First-principles data

1. Pt diffusion in fcc Cu along the Σ3 (111) symmetric tilt grain boundary with tilt axis [11̄0]: DFT (PBEsol) (remark: the same calculation in r2SCAN missed its lab check) activation energy including any defect formation (along [1-10]) 2.35 eV, activation energy including any defect formation (along [11-2]) 2.35 eV, activation energy in the easiest direction minus the bulk's -0.08 eV, activation energy in the easiest direction minus the bulk's, plus the segregation energy -0.06 eV
2. tungsten diffusion along the (112̄1)[11̄00] symmetric tilt grain boundary in hexagonal close-packed ruthenium: r2SCAN meta-GGA (remark: this method missed its lab check) activation energy including any defect formation (along [1-100]) 3.27 eV, activation energy including any defect formation (along [11-2-6]) 3.27 eV, activation energy in the easiest direction minus the bulk's -1.99 eV, activation energy in the easiest direction minus the bulk's, plus the segregation energy -2.17 eV
3. Nb diffusion in the fcc Ir matrix, away from grain boundaries: RPBE (remark: the same calculation in r2SCAN missed its lab check) activation energy including any defect formation 4.10 eV
4. grain boundary diffusion of Ag along the Σ5 (210)[001] symmetric tilt grain boundary in fcc Rh: RPBE (remark: the same calculation in r2SCAN missed its lab check) activation energy including any defect formation (along [001]) 2.35 eV, activation energy including any defect formation (along [1-20]) 2.54 eV, activation energy in the easiest direction minus the bulk's -0.85 eV, activation energy in the easiest direction minus the bulk's, plus the segregation energy -1.63 eV